DFT results

| crystal | system | theory | remark | bond dissociation energy at 0 K [eV] |
|---|---|---|---|---|
| gas-phase dissociation InMe2(Me-amd) → InMe(Me-amd) + CH3 | Me-amd: N,N'-dimethylacetamidinato | PBE0-D3(BJ)//ωB97X-D3(BJ) | not checked against measurements | 2.69 |